First-principles data

crystal; symmetry; method; result; observed
Zr5SiSb3; P6_3/mcm, no. 193; LDA; "lattice constant a 8.511 Å; lattice constant c 5.744 Å"; a = 8.569, c = 5.793 Å (Mn5Si3 type, Si-filled)
NbNi2In; P4/mmm; GGA-PBEsol; "lattice constant a 3.133 Å; lattice constant c 6.022 Å; density 9.131 g/cm³; mean distance to the nearest neighbour 2.629 Å; shortest distance between two atoms 2.576 Å"; -